compound, symmetry, case, method, remark, result, observed
As2 Mg1 Na2 Zn1, P-4m2, +1% biaxial strain in the (001) plane, LDA, -, lowest optical phonon frequency at Γ (imaginary shown as negative) 102.2 cm-1, -
Bi2 Mg4 O9, P-3c1, -, PET-MAD-S 1.6 (machine-learned potential), -, G_VRH 77.97 GPa; Hill Young's modulus EH 197.6 GPa; elastic tensor component C11 258.3 GPa; elastic tensor component C12 99.96 GPa; elastic tensor component C13 79.62 GPa; elastic tensor component C33 238.9 GPa, -
Li1 Mn1 Na3 O3, Cc, -, PBE+U, -, "computed gap between occupied and unoccupied bands at the sampled k-points (may overestimate the band gap, reported as 0 below 0.1 eV) 0.72 eV", -
Fe1 Mn1 Ni3 Pd3, P-4m2, -1% biaxial strain in the (001) plane, PBEsol, -, net magnetization 1.20 μ_B/atom, -
Al1 Ga2 In1 P4, Cm, +2% biaxial strain in the (010) plane, GFN1-xTB (tight binding), -, E_strained − E_unstrained 7.697 meV per atom; mean in-plane normal stress in the tension-positive convention 2.652 GPa, -
Br1 Sb1 Sn1, P3m1, -, rVV10, doubtful: it relaxed to a cell whose proportions differ from the given one's by over 8%; without LO-TO splitting, top zone-centre optical mode 157 cm-1, -
zinc-blende MnN, -, -, PET-OMat-S (machine-learned potential), -, atomic volume 10.0 Å^3/atom, -
Mg3ZnO4, C2/m, +0.5% biaxial strain in the (001) plane, rigid-ion Morse (force field), -, lowest optical phonon frequency at Γ (imaginary shown as negative) 165.8 cm-1, -
Li2TaNbO6, R-3, -, PBE, without LO-TO splitting, top zone-centre optical mode 867 cm-1, -
CdInAlO4, R3m, -, PBE, -, computed minimum vertical band gap 1.065 eV, -
Bi1 S3 Sb1, Cc, -, PBE+D4, -, hole effective mass (harmonic mean over directions) 0.657 m_0, -
Al1 In1 N2, P3m1, -, GW (G0W0 from PBE), -, computed band gap 1.75 eV, "Al0.5In0.5N (alloy, wurtzite, P63mc): optical gap = 2.56 eV (film, sputtered on sapphire, degenerate n-type 10^20-10^21 cm-3, Burstein-Moss shifted)"